{"compound": "tetragonal BaAu2ZnAl", "space_group": "I-4m2, no. 119", "method": "r2SCAN meta-GGA", "reflectance trough wavelength [nm]": 400, "reflectance at the dip [%]": 56}
{"compound": "Cs2IrOCl5", "space_group": "Cmcm", "method": "HSE06 hybrid DFT", "theoretical minimum direct band gap [eV]": 2.85}
{"compound": "monoclinic MoRu5", "space_group": "Cm, no. 8", "method": "r2SCAN meta-GGA", "molybdenum 4d density of states at the Fermi energy per eV per molybdenum atom": 0.73, "ruthenium 4d density of states at the Fermi energy per eV per ruthenium atom": 0.75}
{"compound": "tetragonal EuCu2SiS4", "space_group": "I-42m, no. 121", "method": "r2SCAN meta-GGA", "magnetic moment at the Eu site [μ_B]": 6.85}
{"compound": "Ni4AuZn5", "space_group": "P4/mmm", "method": "r2SCAN meta-GGA", "avg. Bader charge (Ni) [e]": -0.24, "avg. Bader charge (Au) [e]": -0.44, "avg. Bader charge (Zn) [e]": 0.28}
{"compound": "HfSnO4", "space_group": "I-4m2", "method": "r2SCAN meta-GGA", "splitting of the top two valence bands [eV]": 0.09}
{"compound": "rhombohedral Na2PbMnBr6", "space_group": "R3, no. 146", "method": "r2SCAN+U+rVV10", "Pb 6s PDOS per atom integrated over occupied states": 2.0, "occupied Pb 6s band center relative to the valence band maximum [eV]": -6.52, "Pb 6p PDOS per atom integrated over occupied states": 1.4, "Mn 3d PDOS per atom integrated over occupied states": 5.2, "occupied Mn 3d band center relative to the valence band maximum [eV]": -3.26, "Br 4p PDOS per atom integrated over occupied states": 5.6}
{"compound": "C14H14F3NO3", "space_group": "P-1", "method": "r2SCAN+rVV10 shifted to the HSE06 gap", "589 nm refractive index along an indicatrix axis inclined at 28° to a": 1.54, "index of refraction at 589 nm along a principal axis tilted 32° from b": 1.78, "principal refractive index at 589 nm (axis inclined 33° to c)": 2.60}
{"compound": "rhombohedral RbNi(SeO4)2", "space_group": "R-3, no. 148", "method": "r2SCAN+U", "energy offset ΔE to the next same-spin valence band [eV]": 0.15}
{"compound": "C16H14N4O4", "space_group": "P-1", "method": "r2SCAN+rVV10", "average electron effective mass [m_e]": 21.00}
{"compound": "hexagonal W2AlB", "space_group": "P63/mmc, no. 194", "method": "r2SCAN meta-GGA", "small-sphere absorption in water over the 400–700 nm range [μm²/μm³]": 12, "small-sphere absorption in water over the 700–1350 nm range [μm²/μm³]": 6.9}
{"compound": "ZrCoIr", "space_group": "Imma", "method": "r2SCAN meta-GGA", "magnetic moment at the Zr site [μ_B]": -0.06, "magnetic moment at the Co site [μ_B]": 1.73, "magnetic moment at the Ir site [μ_B]": 0.20}
{"compound": "monoclinic CaCuSi2", "space_group": "P21/m, no. 11", "method": "r2SCAN meta-GGA", "avg. Bader charge (Ca) [e]": 1.38, "avg. Bader charge (Cu) [e]": -0.42, "avg. Bader charge (Si) [e]": -0.48}
{"compound": "tetragonal EuPt2InSi", "space_group": "P4/nmm, no. 129", "method": "r2SCAN meta-GGA", "absolute value of the nuclear quadrupole coupling constant of indium [MHz]": 127, "frequency of the uppermost In NQR line [MHz]": 21.2, "electric field gradient Vzz at Si [×10²¹ V/m²]": -1.72, "Si-site field-gradient asymmetry parameter": 0.01}
{"compound": "trigonal Nb3Br7Cl", "space_group": "P3m1, no. 156", "method": "r2SCAN+rVV10", "avg. Bader vol. (Nb) [Å3]": 14.2, "avg. Bader vol. (Br) [Å3]": 30.5, "avg. Bader vol. (Cl) [Å3]": 23.0}
{"compound": "monoclinic Sc4GeSe2S", "space_group": "P2/m, no. 10", "method": "r2SCAN meta-GGA", "avg. Bader vol. (Sc) [Å3]": 11.3, "avg. Bader vol. (Ge) [Å3]": 29.5, "avg. Bader vol. (Se) [Å3]": 29.4, "avg. Bader vol. (S) [Å3]": 26.0}